formula & symmetry & system & method & result \\
\hline
orthorhombic MgZrZnSn & Pmmm & - & BLYP & density of states within about 0.2 eV of the Fermi energy 0.375 states/eV per atom; mean carrier speed at the Fermi energy 6.136 10⁵ m/s \\
Hf2ZrCN2 & I4mm & - & HSE12s+SOC & density of states within about 0.2 eV of the Fermi energy 0.204 states/eV per atom \\
WMoRu2 & Cmmm & on the lattice of WMoPt2 & DFT (r2SCAN) & density of states within about 0.2 eV of the Fermi energy 1.168 states/eV per atom; mean carrier speed at the Fermi energy 4.467 10⁵ m/s; direction-averaged ωp 8.503 eV; ⟨ρλ⟩ (orientational average) 4.531 10⁻¹⁶ Ω m² \\
tetragonal SrLaGa4 & I-4m2 & at the lattice parameters of SrLaSi4 & DFT (PBEsol) & density of states within about 0.2 eV of the Fermi energy 0.778 states/eV per atom; direction-averaged ωp 4.012 eV; ab-plane unscreened plasma frequency 3.619 eV; c-axis unscreened plasma energy 4.701 eV; ⟨ρλ⟩ (orientational average) 13.41 10⁻¹⁶ Ω m²; basal-plane ρλ 15.29 10⁻¹⁶ Ω m² \\